When Be on Al's site next to Mg on Al's site in wurtzite AlN (P63mc) (charge 0, spin 1, about C1 symmetry, nucleus: Al with 4 N at 1.87 to 1.90 Å, 1.89 Å from the atom with the most spin) is calculated with hybrid DFT (HSE06), the aluminum-27 nuclear quadrupole coupling eQV_zz/h is 5.15 MHz, the EFG asymmetry parameter η is 0.28, the Voronoi spin population of the atom is -0.002 electrons, the atomic s spin population ρs (PAW sphere) is -0.003 electrons, the net p-electron spin within the atom's projector augmented-wave sphere is -0.005 electrons and the d-projected spin magnetization within the atom's PAW sphere is 0.004 electrons.